DFT results

| compound | space group | system | theory | remark | result |
|---|---|---|---|---|---|
| the gas-phase ion-pair formation e⁻ + Mo(iPrCp)H → Mo(iPrCp)⁺ (rearranged) + H⁻ + e⁻ | - | - | B2GP-PLYP-D3(BJ)//ωB97X-D3(BJ) | not checked against measurements; a ground state's spin is unsure | thermochemical threshold energy at 0 K 8.05 eV |
| 4H-SiC | P63mc | Ga on Si's site next to a vacancy of C, on the hexagonal site of Si and the quasi-cubic site of C, net spin 1 μB at charge 0 and 0 μB at charge -1, in a metastable form at charge 0 | HSE | such barriers missed their lab check, and real ones can be far lower | classical capture barrier from the configuration-coordinate curves (electron capture at charge 0) 0.01 eV; Marcus capture barrier (electron capture at charge 0) 0.00 eV; classical capture barrier from the configuration-coordinate curves (hole capture at charge -1) 2.20 eV; Marcus capture barrier (hole capture at charge -1) 1.39 eV |
| LiMgPdSb | F-43m | - | PBEsol + Boltzmann transport with electron-phonon scattering | the same calculation in r2SCAN missed its lab check; the lattice has imaginary phonons at 295 K in one or more functionals | phonon-limited resistivity at 295 K 46.3 μΩ cm; electron mean free path at 295 K, as ρλ over the phonon-limited resistivity 9.22 nm |
| amorphous InGaZnO$_4$ | - | Zn atom (bonded to 4 O at 1.94 to 2.06 Å), defect-free, melt-quenched sample 4 | LAK on r2SCAN geometries | such values missed their lab check; a learned potential made the glass | quadrupole coupling C_Q of ⁶⁷Zn 19.4 MHz |
| Zn(C2H5)F adsorbed on Mo(110) | - | - | detailed balance with unit sticking on RPBE//rev-vdW-DF2 | the same calculation in rev-vdW-DF2 missed its lab check on binding energies; some starts fell apart, so it may be short-lived | log10 of the desorption rate constant in s⁻¹ (200 °C) 11.7; log10 of the desorption rate constant in s⁻¹ (300 °C) 12.6; log10 of the desorption rate constant in s⁻¹ (400 °C) 13.2 |
| non-crystalline In–Ga–Zn oxide with [In]:[Ga]:[Zn] = 3:1:1 | - | O atom (neighbours Ga at 1.83 Å (which has 4 O), Zn at 1.86 Å (4 O), In at 2.04 Å (5 O); 3.11 Å from the defect) at an O vacancy (charge 0; the missing O was bonded to 1 In and 3 Zn; nearest metals In at 1.2 Å, Zn at 2.0 Å, Zn at 2.4 Å, Zn at 2.8 Å and Zn at 3.3 Å) | LAK with a full core hole on r2SCAN geometries | such values missed their lab check; a learned potential made the glass | shift of the onset of the O K-edge absorption (relative to the same atom without the defect) -0.31 eV; shift of the centroid of the O K-edge absorption (relative to the same atom without the defect) 0.19 eV |
| single WS$_2$ layer in the AcA position atop an AbA BaB-stacked MoS$_2$ homobilayer | - | sites labeled bottom to top, uppercase for anions and lowercase for cations, strained to the same lattice parameter | HSE06 on r2SCAN+rVV10 geometries | not checked against measurements | valence band maximum relative to the vacuum above (at Γ) -5.783 eV; share of the valence band maximum on layer 1 from the bottom 9 %; share of the valence band maximum on layer 2 from the bottom 46 %; share of the valence band maximum on layer 3 from the bottom 44 %; conduction band minimum relative to the vacuum above (at K) -4.248 eV; share of the conduction band minimum on layer 1 from the bottom 0.00 % |
| hafnon (HfSiO$_4$) | - | (H$_\text{i}$–H$_\text{i}$) defect complex, charge -1, spin 1/2, about C2 symmetry, nucleus: Hf with 8 O at 2.11 to 2.31 Å, 3.1 Å from the atom with the most spin, mean of 2 alike | r2SCAN on HSE06 geometries | this charge is never the stable one; the isotropic part lacks core polarization | isotropic ¹⁷⁷Hf hyperfine coupling a 6.87 MHz; axial ¹⁷⁷Hf hyperfine coupling b (A∥ = a + 2b) 0.28 MHz |
| the reaction Ni(acac)2* + H* → Ni(acac)* + Hacac* on Ni/Si-terminated NiSi(111) | - | Hacac: acetylacetone (enol), acac: acetylacetonate | harmonic transition-state theory on rev-vdW-DF2 | this method missed its lab check on barriers; an adsorbed state has a lower form, perhaps behind a barrier; only an estimate, as no saddle converged | log10 of the forward rate constant in s⁻¹ (200 °C, per site at unit coverages) 4.4; log10 of the forward rate constant in s⁻¹ (300 °C, per site at unit coverages) 5.7; log10 of the forward rate constant in s⁻¹ (400 °C, per site at unit coverages) 6.7 |
| gaseous Sr(C5Me5)2 | - | name: bis(pentamethylcyclopentadienyl)strontium | binary-encounter-Bethe (BEB) theory on Hartree-Fock orbitals with an ωB97M-V threshold | not checked against measurements | electron-impact ionization rate coefficient (Maxwellian electrons, kT = 2 eV) 3.5e-15 m³/s; electron-impact ionization rate coefficient (Maxwellian electrons, kT = 3 eV) 1.8e-14 m³/s; electron-impact ionization rate coefficient (Maxwellian electrons, kT = 5 eV) 8.7e-14 m³/s; electron-impact ionization rate coefficient (Maxwellian electrons, kT = 10 eV) 3.9e-13 m³/s |
| gas-phase dissociative electron attachment e⁻ + GaMe3(NCMe) → GaMe3⁻ + MeCN | - | NCMe: acetonitrile | PBE0-D3(BJ)//ωB97X-D3(BJ) | not checked against measurements | thermochemical threshold energy at 0 K 0.56 eV |
| boron-doped wurtzite AlN (16.7% of cation sites) | - | (0001) film, biaxial strain ε = +2%, one Al$_{40}$B$_8$N$_{48}$ quasirandom cell, no domain walls | r²SCAN | the same calculation in r2SCAN+rVV10 missed its lab check | piezoelectric constant d33,f of a clamped film (along its normal) 5.02 pm/V |
| amorphous In-Zn oxide (In:Zn = 1:3) | - | O atom (bonded to 2 In and 2 Zn; 3.14 Å from the defect) at an O vacancy holding one H (charge -1; as H on metal; the missing O was bonded to 1 In and 3 Zn; nearest metals Zn at 1.9 Å, Zn at 2.0 Å, Zn at 2.1 Å, In at 2.1 Å and Zn at 3.0 Å) | r²SCAN | such values missed their lab check; a learned potential made the glass; it may ionize in a larger cell; metals trap two of the electrons, and in HSE06 such forms are almost never as stable as charge +1; the sign means little, as η is near 1 | quadrupole coupling C_Q of ¹⁷O 3.59 MHz; field-gradient asymmetry η 0.98 |
| F-covered TiN(111) with all sites of the next N plane occupied by F | - | reaction F* + BuSH → SBu* + HF (BuSH = butanethiol), 0.93 nm² supercell | r2SCAN+rVV10 | not checked against measurements | reaction energy (from the separated reactants to the adsorbed products) -0.36 eV; reaction energy (from the separated reactants to the separated products) -0.01 eV; desorption energy of the gaseous product 0.35 eV |
| oxygen-deficient Sc-doped rutile TiO$_2$ (2 Ti-site Sc and 1 O vacancy in 8 f.u.) | - | epitaxial (001) film at 0% biaxial strain, lowest in energy of the configurations tested, Imm2, referred to ideal rutile axes, a ≤ b | PBEsol on r2SCAN+rVV10 geometries | not checked against measurements | mean Born effective charge of O along a -2.70 e; mean Born effective charge of O along b -2.70 e; mean Born effective charge of O along c -3.12 e |
| V_O + S near the interface of a-HfO$_2$ on a-InGaZn$_4$O$_7$ | - | at a depth of 0.2 Å in amorphous HfO$_2$ from interface 1 | HSE | one site in one model; this method missed its lab check | isotropic S-33 hyperfine coupling of the atom with the most spin (charge state +1) 17.4 MHz |